Computed values

With DFT (LDA), we obtain for TiAuZn2 (F-43m) a formation energy from the elements of -0.3 eV per atom.
Calculations on monoclinic VTiWSi₆ (P2) with DFT-PBEsol yield a formation energy from the elements of -0.6 eV per atom.
With optB86b-vdW, we obtain for tetragonal Mn₃CoSn₈ (P422) (remark: doubtful: it includes the strain energy of another functional's geometry) a formation energy from the elements of 0.0 eV per atom.
Calculations on MnCd3Se4 (P-42m) with DFT (LDA) (remark: doubtful: it includes the strain energy of another functional's geometry) yield a formation energy from the elements of -0.4 eV per atom.